First-principles data

(100) Au4 Rh1 surface (I4/m, no. 87), 9.5 Å film by GGA-PBEsol -> work function Φ 5.33 eV
Hf2MnRh, (110) film, about 9 Å thick by GGA-PBEsol -> work function Φ 4.26 eV
(110) Hf1 In1 Pd2 surface (P4/mmm, no. 123), 9.5 Å film by r²SCAN -> work function Φ 4.24 eV
WMoGe2, (11-20) film, about 10 Å thick by GGA-PBEsol -> work function Φ 4.42 eV
ZrCu2Zn (Fm-3m), (110) surface, 4.3 Å film by MS1 -> work function Φ 4.07 eV
Fe4 Ni1 Pd2 Pt2, film with its surfaces parallel to the (100) planes, about 11 Å thick (on the ordered crystal's own axes) by GGA-PBEsol -> work function Φ 4.58 eV
Sr3Zn3Ga (P-1), (110) surface, 8.4 Å film by GGA-PBEsol -> work function Φ 2.51 eV
HfTaNb2S8 (C2/m), sheet, 2 layers by DFT-LDA -> work function Φ 5.74 eV
(112̄0) C2 N2 Nb1 Zr3 surface (P6̄m2, no. 187), 7.9 Å film by HISS -> work function Φ 3.70 eV
GdSi (gadolinium monosilicide), film with its surfaces parallel to the (010) planes, about 8 Å thick by r²SCAN -> work function Φ 3.22 eV
Au1 Ga1, film with its surfaces parallel to the (101̄0) planes, about 10 Å thick by r²SCAN -> work function Φ 4.29 eV
(112̄0) Bi1 Te1 Y2 surface (R3̄m, no. 166), 4.4 Å film by AM05 -> work function Φ 3.07 eV
(112̄0) Co1 Rh1 surface (P3̄m1, no. 164), 7.8 Å film by GGA-PBEsol -> work function Φ 4.52 eV
(110) Hg1 In6 Te4 surface (P1̄, no. 2), 12.1 Å film by HSE (remark: doubtful: this k-mesh is coarse for a metal) -> work function Φ 4.40 eV
(100) Al1 N1 Ni1 Sc1 surface (P4/nmm, no. 129), 9.9 Å film by HSE -> work function Φ 3.55 eV
ScS (scandium monosulphide) (P6₃/mmc, no. 194), (101̄0)-oriented surface, 6.1 Å film by rev-vdW-DF2 -> work function Φ 3.89 eV